Simulation summary

When Fe3GaAl2 [P4/mmm, No. 123] is calculated with PBEsol (remark: doubtful), the total magnetic moment per atom is 0.34 μB per atom.
We ran r²SCAN on corundum-type V2O3 and found that its total magnetic moment per atom is 0.80 μB per atom.
We ran PBEsol+SOC on NpB6 [P4/mmm, No. 123] and found that its total magnetic moment per atom is 0.00 μB per atom.
We ran TASK on NpOSe [P4/nmm, No. 129] and found that its total magnetic moment per atom is 1.00 μB per atom.